DFT results

DFT-r2SCAN predicts that Cu$_{4}$Al$_{4}$Te$_{3}$SeS$_{4}$ in P1 has a CuAlSeS–CuAlTeS mixing energy (P$\bar{4}$ endmembers as reference) of 4.774 meV atom⁻¹.

DFT-PBEsol gives Cu$_{4}$Al$_{4}$TeSe$_{3}$S$_{4}$ in P1 a CuAlSeS–CuAlTeS mixing energy (P$\bar{4}$ endmembers as reference) of 4.237 meV atom⁻¹.